Simulation summary

At the r2SCAN level, titanium-doped In₂O₃ (Ia-3) containing 9.5×10²⁰ cm⁻³ of substitutional Ti_In (3.12% of that sublattice) (periodic array of neutral dopants, site beside 6 O, at the undoped r2SCAN lattice, site symmetry 2, no spin-orbit coupling) (remark: not checked against measurements; another form is close in energy, and other methods may prefer it) shows a penetration of the Fermi level into the conduction band of 1.154 eV.
According to r2SCAN, the Zn–vacancy pair (Zn_W–V_W) in alpha-W (in the lowest form on its migration path) (remark: the same calculation in PBEsol missed its lab check) has a lowest eigenvalue of the elastic dipole tensor (positive for lattice expansion) of -16.6 eV, a middle principal value of the elastic dipole tensor P_ij (positive = expands the crystal) of -13.0 eV and a P_1 (elastic dipole principal values ordered P_1 ≥ P_2 ≥ P_3, positive for dilatation of the crystal) of -13.0 eV.
According to LDA, TiO₂ (rutile phase, 8-f.u. supercell, 1 Ti replaced with Sn) ((110) film clamped to the lattice of IrO2, space group P1, the ideal rutile cell's axes a ≤ b) (remark: not checked against measurements) has an a-axis length of 4.463 angstrom, a length of lattice vector b of 4.463 angstrom, a lattice parameter c of 3.140 angstrom, a volume per f.u. of 31.27 Å³ and a maximum lattice angle deviation from 90° of 0.6 °.
According to PBEsol, the band of the antisymmetric Hf-O stretch of O bonded to two Al and Hf (mixed with the skeletal bend at Al bonded to six O; one mode per cell) at the reacting site after the step O-H* + O-HfCl3* → (O)2HfCl2* + HCl (earlier: HfCl4 binds at O-H and loses Cl as HCl) on hydroxylated α-Al2O3(0001), with 15.3 bridging OH per nm² (1.4 nm² cell) (remark: not checked against measurements; the product may have lower forms; less sure, as it couples to atoms that were held) has an out-of-plane IR intensity per cell of 15 km/mol.
At the rev-vdW-DF2//r2SCAN+rVV10 level, the reaction HfCp(NMe2)3 → C11H22HfN3* + H* (by C-H scission; HfCp(NMe2)3 = (cyclopentadienyl)tris(dimethylamido)hafnium) at a full inhibitor layer of (dimethylamino)trimethylsilane (bound by SiMe3(NMe2) → SiC5H14N* + ½ H2; 1.9 per nm²) on bare Ru(0001) (1.57 nm² cell) (remark: not checked against measurements; the inhibitors move aside, over an unknown barrier) shows an adsorbed-product state energy with respect to the isolated reactants of -0.45 eV.
At the DD-r2SCAN level, an Au substitutional in diamond cubic Si in Fd3̄m, No. 227 (net spin 2 μB at charge +1 and 1 μB at charge 0) (remark: the spin is unsure; such values missed their lab check) shows a relaxation energy in charge state +1, from the equilibrium geometry of charge state 0 of 0.13 eV, a Huang-Rhys parameter for charge state +1, from the relaxed geometry of charge state 0 of 8.2, an effective harmonic phonon energy of the q = +1 potential energy curve in the +1/0 configuration coordinate diagram of 16 meV, a relaxation energy in charge state 0, from the equilibrium geometry of charge state +1 of 0.05 eV, a Huang-Rhys parameter for charge state 0, from the relaxed geometry of charge state +1 of 3.0 and an effective harmonic phonon energy of the q = 0 potential energy curve in the +1/0 configuration coordinate diagram of 16 meV.
According to r2SCAN+rVV10//rev-vdW-DF2, MoOCl adsorbed on the (110) facet of Mo₃Si with Si as the terminating layer (remark: the same calculation in rev-vdW-DF2 missed its lab check on binding energies) has a Gibbs free energy change on adsorption (harmonic) at 200 °C and 10 Pa of -3.65 eV, a Gibbs free energy change on adsorption (harmonic) at 300 °C and 10 Pa of -3.36 eV and a Gibbs free energy change on adsorption (harmonic) at 400 °C and 10 Pa of -3.07 eV.
At the r2SCAN level, an O atom (bonded to 1 In and 3 Zn; 3.36 Å from the defect) at interstitial H (charge +1; as a hydroxyl; nearest metals In at 2.3 Å, Zn at 2.5 Å, In at 2.6 Å, Zn at 3.0 Å and In at 3.1 Å) in amorphous In-Ga-Zn-O (In:Ga:Zn = 2:1:3) (remark: such values missed their lab check; a learned potential made the glass) shows a ¹⁷O NMR quadrupolar coupling parameter C_Q of 1.82 MHz and a quadrupole asymmetry parameter η of 0.84.
According to rev-vdW-DF2 on r2SCAN+rVV10 geometries, one He atom in amorphous TiO2 (at one cell's bottleneck, in a ring of 5 Ti and 5 O atoms, centred 1.73 Å from the nearest atom of the undisturbed glass, closest contact He to O 2.04 Å) (remark: not checked against measurements; a learned potential made the glass) has an activation energy for permeation, from the gas phase to the top of the easiest path through the glass of 1.28 eV and a percolation barrier for diffusion through the glass, measured from the deepest site of 1.12 eV.
According to r2SCAN, TiAlN2 in I41/amd has a frozen-ion bulk modulus K (uniform strain) of 278 GPa.
According to HSE06 on r2SCAN+rVV10 geometries, a free-standing (010) film of 4 cation layers cut from polar orthorhombic (Pca21) Hf0.5Zr0.5O2 (polar axis c, Hf and Zr in alternate planes, in-plane lattice relaxed, with areas as cut, bare) (remark: this method missed its lab check; the k-mesh can miss a band edge) has a mean bulk-based ionization potential (IP) of the top and bottom surfaces of 8.64 eV.
According to r2SCAN, substitutional N on the O site in amorphous In-Ga-O (In:Ga = 1:1) (at an O site originally bonded to Ga at 1.90 Å, Ga at 1.92 Å, In at 2.24 Å) (remark: a learned potential made the glass; not checked against measurements, and a related check on crystals missed; a single hole may be bound too weakly; one site in one model; may include the glass's own relaxation; includes a lasting rearrangement of the glass) has an effective correlation energy U_eff of 0.05 eV.
At the transition-state theory on r2SCAN+rVV10 level, a single Ir atom adsorbed on the Mo(110) surface at a biaxial tensile strain of 1.5% (remark: not checked against measurements) shows a surface-diffusion hop rate per path, lowest-barrier direction, 25 °C of 0.085 s⁻¹, a surface-diffusion hop rate per path, lowest-barrier direction, 100 °C of 37 s⁻¹, a surface-diffusion hop rate per path, lowest-barrier direction, 250 °C of 37000 s⁻¹ and a surface-diffusion hop rate per path, lowest-barrier direction, 400 °C of 1.7e+06 s⁻¹.
According to LAK on r2SCAN geometries, an O atom (bonded to 1 In and 3 Zn at 1.97 to 2.15 Å) in amorphous In-Zn oxide (In:Zn = 1:5) (defect-free, quenched sample 1) (remark: such values missed their lab check; a learned potential made the glass) has a ¹⁷O NMR quadrupolar coupling parameter C_Q of 2.18 MHz.
At the r2SCAN level, an O atom (bonded to 1 In, 1 Ga and 2 Zn; 2.99 Å from the defect) at an O vacancy (charge 0; the missing O was bonded to 2 In and 1 Ga; nearest metals Ga at 1.4 Å, In at 1.8 Å, In at 2.3 Å, Zn at 2.7 Å and Zn at 3.4 Å) in amorphous In-Ga-Zn-O (In:Ga:Zn = 4:2:3) (remark: such values missed their lab check; a learned potential made the glass; the sign means little, as η is near 1) shows a ¹⁷O NMR quadrupolar coupling parameter C_Q of -4.03 MHz and a quadrupole asymmetry parameter η of 0.90.
According to HSE06 on r2SCAN+rVV10 geometries, polar orthorhombic (Pca21) HfO2 with Al on 12.5% of the cation sites, Ti on 6.25% of the cation sites and compensating vacancies on 3.12% of the O sites (stress-free, one quasi-random Hf26Al4Ti2O62 cell, lowest unconstrained path found for polarization reversal in 32 formula units) (remark: not checked against measurements; the polar phase is strongly distorted; the path passes a structure below both polar states) has a polarization switching barrier of 12.2 meV per formula unit.
At the rev-vdW-DF2 level, NH₂ adsorbed on the (110) facet of Al₃Ta with Al as the terminating layer shows a Bader net charge Q_ads of -0.89 e, a ΔΦ upon adsorption (1 adsorbate per 1.4 nm²) of -0.25 eV and a highest-frequency harmonic mode of the adsorbate of 3402 cm⁻¹.
According to PBEsol on HSE06 geometries, Si substituting for Hf in monoclinic HfO₂ in P2₁/c, No. 14 (charge -1, spin 1/2, about C1 symmetry, nucleus: Hf with 7 O at 2.03 to 2.24 Å, 3.46 Å from the atom with the most spin) (remark: the isotropic part lacks core polarization) has an isotropic hyperfine coupling constant of ¹⁷⁷Hf of 16.4 MHz and a ¹⁷⁷Hf anisotropic hyperfine parameter b (A∥ = a + 2b) of 0.98 MHz.
At the ωB97X-D3(BJ) level, the homogeneous gas reaction ReCl₅ + H → ReCl₄ + HCl (abstraction by H) shows an entropy change of the reaction at 298 K and 1 bar of 56.5 J/(mol K) and a ZPE correction to ΔH_rxn of 12.3 kJ mol⁻¹.
At the ωB97M-V//ωB97X-D3(BJ) level, gaseous SbCl2(OEt) (name: dichloro(ethoxo)antimony) (remark: not checked against measurements; the ion is at best metastable) shows an adiabatic IP of 9.65 eV.
At the r2SCAN level, interstitial H near the interface of SiO₂ on Si₀.₇₅Ge₀.₂₅(001) strained to Si (2.0 Å into the amorphous SiO2 from interface 2, bonded to 1 O at charge +1, bonded to 1 H at charge -1) (remark: one site in one model; the defect moves or rebonds away from this site; its depth differs with its charge; the same calculation in HSE06 missed its lab check) shows a thermodynamic charge transition level ε(+1/-1) referenced to the Si₀.₇₅Ge₀.₂₅ valence band maximum of 0.31 eV.
At the r2SCAN+rVV10 level, a cluster of 5 Mo atoms on the bare GaN(101̄0) surface (lowest form found, unreacted with the surface) (remark: this method missed its lab check) shows a cluster binding energy per atom vs. separated adatoms on the surface (positive = bound) of 1.36 eV, an E_form per atom (vs. bulk metal) of 2.01 eV and an E_b/n relative to isolated gas-phase atoms (positive = bound) of 3.97 eV.
According to r2SCAN, an In atom (with a share of the trapped electrons; neighbours O at 2.13, 2.18 and 2.21 Å; nearest metal In at 2.74 Å; 2.69 Å from the defect) at interstitial H (charge -1; as a hydroxyl; nearest metals Ga at 2.5 Å, In at 2.6 Å, In at 2.7 Å, Ga at 2.8 Å and In at 3.1 Å) in amorphous In-Ga-Zn-O (In:Ga:Zn = 4:1:1) (remark: such values missed their lab check, which had only other elements; a learned potential made the glass; metals trap two of the electrons, and in HSE06 such forms are almost never as stable as charge +1; includes a lasting rearrangement of the glass) has a nuclear quadrupole interaction constant C_Q(¹¹⁵In) of 365 MHz and a quadrupole asymmetry parameter η of 0.37.
At the HISS level, molecular O₂ trapped interstitially in an amorphous In/Ga/Zn oxide, In:Ga:Zn = 2:1:1 (at a site beside a void where it rests at charge 0 as a triplet O2 molecule, with O bonded to In at 2.43 Å, and O bonded to no metal) (remark: a learned potential made the glass; not checked against measurements, and a related check on crystals missed; one site in one model) shows an effective correlation energy U_eff of 0.74 eV.